{"formula": "Gd-doped tetragonal (P42/nmc) HfO2 with Gd on 6.25% of cation sites and compensating vacancies on 1.56% of O sites", "case": "epitaxially strained to the (001) plane of the polar phase at -2% biaxial strain, in its own lowest-energy orientation, single Hf30Gd2O63 SQS", "xc": "HSE06 on r2SCAN+rVV10 geometries", "remark": "the same calculation in r2SCAN+rVV10 missed its lab check", "energy relative to the polar Pca21 film [meV per formula unit]": 27.2}
{"formula": "N-doped antipolar Pbca ZrO2 (3.12% of anion sites) with charge-compensating vacancies on 1.56% of the O sites", "case": "lattice-matched to the (001) plane of the polar phase at 0% biaxial strain, in its own lowest-energy orientation, Zr32O61N2 supercell", "xc": "r²SCAN", "remark": "not checked against measurements", "energy relative to the polar Pca21 film [meV per formula unit]": -6.1}
{"formula": "antipolar orthorhombic (Pbca) HfO2 with uncompensated vacancies on 3.12% of the O sites", "case": "clamped to the polar phase's (111) plane at +2% biaxial strain, in its own lowest orientation, Hf32O62 cell", "xc": "DFT-LDA", "remark": "not checked against measurements", "energy relative to the polar Pca21 film [meV per formula unit]": -11.9}
{"formula": "tetragonal (P42/nmc) ZrO2", "case": "clamped to the polar phase's (011) plane at +1% biaxial strain, in its own lowest orientation", "xc": "r²SCAN", "remark": "the same calculation in r2SCAN+rVV10 missed its lab check", "energy relative to the polar Pca21 film [meV per formula unit]": 38.5}